DFT results

transition-state theory on rev-vdW-DF2//r²SCAN+rVV10 predicts that the etch step (*Ge)SiCl3 + HF(g) → *GeH + SiCl3F(g) (HF breaking the last Si-Ge back bond) on H-terminated Ge(111) (one H per surface Ge atom) (1.25 nm² surface cell) (remark: r2SCAN+rVV10 missed its lab check on barriers) has a log₁₀ of the barrier-crossing rate (s⁻¹ per free site) from the gas phase at 25 °C and 1 Torr of -21.1, a log₁₀ of the barrier-crossing rate (s⁻¹ per free site) from the gas phase at 250 °C and 1 Torr of -10.9, a log₁₀ of the barrier-crossing rate (s⁻¹ per free site) from the gas phase at 600 °C and 1 Torr of -5.3, a log₁₀ of the surface reaction rate constant k (s⁻¹) from the adsorbed state at 25 °C of -15.1 and a log₁₀ of the surface reaction rate constant k (s⁻¹) from the adsorbed state at 250 °C of -3.7.

transition-state theory on RPBE//r²SCAN+rVV10 predicts that the reaction O-Ni(C5H5)* + H2S → O-Ni(SH)* + CpH (co-reactant's ligand exchange; following O-H* + NiCp2 → O-Ni(C5H5)* + CpH; the grafted Ni is bonded to one O of the surface) on OH-terminated α-cristobalite SiO2(101), 4.9 single SiOH/nm² (1.63 nm² surface cell) (remark: r2SCAN+rVV10 missed its lab check on barriers; a spin crossing wasn't calculated) has a log10 r (r in s⁻¹ per free site), from the gas phase at 1 Torr and 100 °C of -9.6, a log10 r (r in s⁻¹ per free site), from the gas phase at 1 Torr and 200 °C of -7.3, a log10 r (r in s⁻¹ per free site), from the gas phase at 1 Torr and 300 °C of -5.8 and a log10 r (r in s⁻¹ per free site), from the gas phase at 1 Torr and 400 °C of -4.7.

transition-state theory on RPBE//r²SCAN+rVV10 predicts that the reaction N-Ta(NH2)(NMe2)3* + NH3 → N-Ta(NH2)2(NMe2)2* + HNMe2 (co-reactant's ligand exchange; following N-H* + Ta(NMe2)5 → N-Ta(NMe2)4* + HNMe2 and then N-Ta(NMe2)4* + NH3 → N-Ta(NH2)(NMe2)3* + HNMe2; the grafted Ta is bonded to one NH of the surface) on β-phase Si3N4(0001) at coverages of 6.0 NH2 nm⁻² and 6.0 NH nm⁻² (1.50 nm² supercell) (remark: r2SCAN+rVV10 missed its lab check on barriers) has a log10 of the barrier-crossing rate in s⁻¹ per vacant site from the gas phase at 100 °C and 1 Torr of -13.6, a log10 of the barrier-crossing rate in s⁻¹ per vacant site from the gas phase at 200 °C and 1 Torr of -10.4, a log10 of the barrier-crossing rate in s⁻¹ per vacant site from the gas phase at 300 °C and 1 Torr of -8.2 and a log10 of the barrier-crossing rate in s⁻¹ per vacant site from the gas phase at 400 °C and 1 Torr of -6.7.

transition-state theory on HSE06-D3(BJ)//r²SCAN+rVV10 predicts that the etch step (*Si)2GeCl2 + HCl(g) → (*Si)GeCl3 + *SiH (HCl breaking the Ge-Si back bond; once the site has reacted with 1 HCl) on dimerized Si0.5Ge0.5(100)-(2×1) with all dimer atoms singly capped by chlorine (attack on the 2.43 Å bond of the Ge with pre-reaction bonds to Cl (2.17, 2.19 Å) and Si (2.41, 2.43 Å), in a cell of 1.22 nm²) (remark: r2SCAN+rVV10 missed its lab check on barriers; includes the strain of a crowded layer; one random arrangement of the alloy) has a log₁₀ of the barrier-crossing rate (s⁻¹ per free site) from the gas phase at 25 °C and 1 Torr of -25.6, a log₁₀ of the barrier-crossing rate (s⁻¹ per free site) from the gas phase at 250 °C and 1 Torr of -13.5, a log₁₀ of the barrier-crossing rate (s⁻¹ per free site) from the gas phase at 600 °C and 1 Torr of -6.8, a log₁₀ of the surface reaction rate constant k (s⁻¹) from the adsorbed state at 25 °C of -20.0 and a log₁₀ of the surface reaction rate constant k (s⁻¹) from the adsorbed state at 250 °C of -6.7.

transition-state theory on r²SCAN+rVV10 predicts that the etch step (*Si)2(*SiH)Si• + BCl3(g) → (*Si)2(*SiH)SiCl + BCl2(g) (the dangling bond taking Cl from BCl3) on H-Si(100) surface (2×1, 1 H on each dimer atom) (1.18 nm² surface cell) (remark: this method missed its lab check on barriers; semilocal DFT tends to lower or remove radicals' barriers; the products lie above the transition state) has a log₁₀ of the barrier-crossing rate (s⁻¹ per free site) from the gas phase at 25 °C and 1 Torr of -8.5, a log₁₀ of the barrier-crossing rate (s⁻¹ per free site) from the gas phase at 250 °C and 1 Torr of -3.8, a log₁₀ of the barrier-crossing rate (s⁻¹ per free site) from the gas phase at 600 °C and 1 Torr of -1.1, a log₁₀ of the surface reaction rate constant k (s⁻¹) from the adsorbed state at 25 °C of -5.6, a log₁₀ of the surface reaction rate constant k (s⁻¹) from the adsorbed state at 250 °C of 2.5 and a log₁₀ of the surface reaction rate constant k (s⁻¹) from the adsorbed state at 600 °C of 6.8.

transition-state theory on rev-vdW-DF2//r²SCAN+rVV10 predicts that the etch step CF4(g) → CF3 (near the surface, with no covalent bond to it) + F (on 3 Co) (CF4 breaking its C-F bond) on clean Co(0001) (0.84 nm² surface cell) (remark: not checked against measurements) has a log10 r (r in s⁻¹ per free site) from the gas phase at 1 Torr, 25 °C of -19.6, a log10 r (r in s⁻¹ per free site) from the gas phase at 1 Torr, 250 °C of -9.6, a log10 r (r in s⁻¹ per free site) from the gas phase at 1 Torr, 600 °C of -4.0 and a log10 k (k in s⁻¹) at 25 °C, starting from the adsorbed state of -11.4.

transition-state theory on HSE06-D3(BJ)//r²SCAN+rVV10 gives the reaction H2O(g) → OH* + H* (dissociative adsorption) at two atoms of one trimer (bare As and bare As) on clean GaAs(111)B-2×2 (1.66 nm² cell) (remark: r2SCAN+rVV10 missed its lab check on barriers) a log10 r (r in s⁻¹ per free site), from the gas phase at 1 Torr and 400 °C of -15.1, a log10 r (r in s⁻¹ per free site), from the gas phase at 1 Torr and 550 °C of -11.7, a log10 r (r in s⁻¹ per free site), from the gas phase at 1 Torr and 700 °C of -9.4, a log10 k (s⁻¹) for barrier crossing from the adsorbed state, 400 °C of -8.0 and a log10 k (s⁻¹) for barrier crossing from the adsorbed state, 550 °C of -4.4.

transition-state theory on ωB97M-V//r²SCAN+rVV10 predicts that the reaction AsH3(g) + CH3* → AsH2* + CH4(g) (exchange with a surface group; the molecule's H atom bonds to the surface group's C atom, and the rest of the molecule stays on the surface) at a surface In atom on otherwise clean InP(111)A-2×2 (neighbouring P atom carrying H, lateral cell area 1.80 nm²) (remark: not checked against measurements) has a log10 r (r in s⁻¹ per free site), from the gas phase at 1 Torr and 400 °C of -2.7, a log10 r (r in s⁻¹ per free site), from the gas phase at 1 Torr and 550 °C of -1.8, a log10 r (r in s⁻¹ per free site), from the gas phase at 1 Torr and 700 °C of -1.2, a log10 k (s⁻¹) for barrier crossing from the adsorbed state, 400 °C of 3.9, a log10 k (s⁻¹) for barrier crossing from the adsorbed state, 550 °C of 5.2 and a log10 k (s⁻¹) for barrier crossing from the adsorbed state, 700 °C of 6.2.